Computed values

crystal	symmetry	theory	remark	formation enthalpy [eV per atom]
Ti3CN	R-3	WC	doubtful: it includes the strain energy of another functional's geometry	-1.2
B20 CoGe	P213	MACE-MPA-0 (machine-learned potential)	-	-0.2
AlGaN2	P3m1	PBE	doubtful: it includes the strain energy of another functional's geometry	-1.0
ordered CuSe0.25Te0.75	P4mm	PBE+D3(BJ)	-	0.0